formula; space group; method; result
PdRb₂I₂Cl₂; Pmm2, #25; r2SCAN+rVV10; "electron density-of-states effective mass 1.2 m₀; 300 K effective density of conduction-band states NC 3.2e+19 cm⁻³; energy separation to the next conduction band 4.06 eV; hole effective mass 2.2 m₀; density of states effective mass of holes 3.6 m₀; effective DOS Nv (T = 300 K) 1.7e+20 cm⁻³"
SnPt₃La₂Si₄; P4̄m2, #115; r²SCAN; "average volume of lanthanum atoms by Bader partitioning 20.7 Å³; average volume of platinum atoms by Bader partitioning 24.2 Å³; average volume of tin atoms by Bader partitioning 20.3 Å³; average volume of silicon atoms by Bader partitioning 14.3 Å³"
CrSrF₆; C2/m, #12; r2SCAN+U; mean Cr spin magnetic moment including the spin polarization it induces 2 μB
AuPbO₂; P1̄, #2; r2SCAN with spin–orbit coupling; "VB spin splitting 0.00 meV; valence-band spin-splitting constant 0.00 eV Å; conduction-band spin splitting 0.00 meV; conduction-band spin-splitting constant α 0.00 eV Å"
ZnRh₅; C2/m, #12; r²SCAN; "elastic stiffness C11 422 GPa; elastic stiffness C12 174 GPa; elastic stiffness C13 153 GPa; elastic stiffness C22 427 GPa; elastic stiffness C23 149 GPa; elastic stiffness C33 447 GPa"
GaNiZr₄; I422, #97; r²SCAN; volume per atom 19.3 Å³/atom
Al₂Pd₄ZrHf; P6̄m2, #187; r²SCAN; "real part of the dielectric function at 633 nm 7.4; optical dielectric constant (imaginary part, 633 nm) 8.2"
Ga₂ZnIr₂NiHf₃; Amm2, #38; r²SCAN; "magnitude of e²qQ/h at the Zn site 7.57 MHz; maximum zinc nuclear quadrupole resonance (NQR) frequency 2.22 MHz; EFG tensor eigenvalue Vzz for Ga 3.60 ×10²¹ V/m²; quadrupole asymmetry parameter for gallium 0.68; magnitude of e²qQ/h at the Ga site 14.9 MHz; maximum gallium nuclear quadrupole resonance (NQR) frequency 8.00 MHz"
Al₃Au₂NiZr₃; P6̄2m, #189; r²SCAN; "per-atom electron population of the occupied Al(3p) states 2.5; centre of gravity of the occupied Al 3p states with respect to the Fermi energy -3.24 eV"
RhLa₄Te₂Se; P2/m, #10; r2SCAN+rVV10; "EFG tensor eigenvalue Vzz for Rh -17.3 ×10²¹ V/m²; quadrupole asymmetry parameter for rhodium 0.23; EFG tensor eigenvalue Vzz for Se 1.29 ×10²¹ V/m²; quadrupole asymmetry parameter for selenium 0.15"
SnAu₄Sr; F4̄3m, #216; r²SCAN; "unscreened Drude plasma frequency ħω_p 2.70 eV; lowest-energy plasmon 9.40 eV; solar absorptance of an opaque sample 39 %; luminous transmittance of a 10 nm thick film 19 %; mean imaginary dielectric constant ε₂ due to interband transitions at wavelengths of 800 to 2500 nm 60"
NbCu2; P6/mmm; r²SCAN; "mean net atomic charge of Nb from Bader analysis 0.90 e; mean net atomic charge of Cu from Bader analysis -0.45 e"
Bi₄Sc₂Ba₃; C2/m, #12; r2SCAN+rVV10; "energy above the convex hull 55 meV/atom; cohesive energy Ec 3.81 eV atom⁻¹; density ρ 6.37 g/cm3; energy of formation including the spin-orbit interaction -0.987 eV atom⁻¹"
Mg6ZnBi; Amm2; r²SCAN; "interband ε2 at 0.5 eV 110; interband ε2 at 0.75 eV 115; interband ε2 at 1 eV 71; interband ε2 at 1.25 eV 57; interband ε2 at 1.5 eV 43; interband ε2 at 2 eV 24"
C₁₂H₂₅NO₅; P1, #1; r2SCAN+rVV10 shifted to the HSE06 gap; "long-wavelength refractive index 1.56; optical permittivity ε_opt 2.45; optical constant n at 589 nm 1.58; optical anisotropy Δn in the long-wavelength limit 0.071; birefringence Δn at 589 nm 0.074; reciprocal dispersive power 68"
K2GeAs2; Ibam; r2SCAN+rVV10; "average volume of potassium atoms by Bader partitioning 23.5 Å³; average volume of germanium atoms by Bader partitioning 18.1 Å³; average volume of arsenic atoms by Bader partitioning 42.9 Å³"